Computed values

monoclinic hafnia, P dopant on an O site (P_O), oxygen site having 3 hafnium neighbours, mean distance 2.08 Å, excess of spin-up over spin-down worth 0 μB at charge +1 and 1 μB at charge 0; HISS (remark: it has rearranged away from the named sites; a lower electronic state was found; one charge is never the lowest (negative U); the carrier changes its orbital on the way; from an extrapolated curve; such barriers missed their lab check, and real ones can be far lower); classical electron-capture energy barrier from the crossing of the configuration-coordinate curves, initial charge +1 0.01 eV
4H-SiC (P63mc), O on C's site next to a vacancy of Si, on the hexagonal site of C and the quasi-cubic site of Si, net spin 1 μB at charge +1 and 2 μB at charge 0; DD-r2SCAN (remark: may be a broken-symmetry spin state; such barriers missed their lab check, and real ones can be far lower); classical barrier to hole trapping by the defect in charge state 0, from configuration-coordinate curves 0.76 eV; Marcus activation energy for hole capture by the defect in charge state 0 0.81 eV
c-silicon, Ta at an interstitial site (Ta_i), total magnetic moment 2 μB for q = +1 and 1 μB for q = 0; DD-r2SCAN (remark: the spin is unsure; from an extrapolated curve; such barriers missed their lab check, and real ones can be far lower); classical electron-capture energy barrier from the crossing of the configuration-coordinate curves, initial charge +1 0.82 eV; classical barrier to hole trapping by the defect in charge state 0, from configuration-coordinate curves 1.00 eV
low quartz (silicon dioxide), Mg–H complex (Mg_Si–H_i), total magnetic moment 1 μB for q = +2 and 0 μB for q = +1; r²SCAN (remark: it has rearranged away from the named sites; the same atoms are lower as another defect; one charge would lose its carrier to a band; from an extrapolated curve; such barriers missed their lab check, and real ones can be far lower); classical barrier to hole trapping by the defect in charge state +1, from configuration-coordinate curves 0.46 eV; Marcus activation energy for hole capture by the defect in charge state +1 0.47 eV